{"compound": "gas-phase dissociative ionization e⁻ + Y(NMe2)3 → Y(NMe2)2⁺ + NMe2 + 2 e⁻", "method": "B2GP-PLYP-D3(BJ)//ωB97X-D3(BJ)", "remark": "not checked against measurements", "thermochemical onset at 0 K [eV]": 8.71}
{"compound": "the gas-phase ion-pair formation e⁻ + TeH(SMe) → TeH⁻ + SMe⁺ (rearranged) + e⁻", "method": "CCSD(T)//ωB97X-D3(BJ)", "remark": "not checked against measurements", "thermochemical onset at 0 K [eV]": 7.90}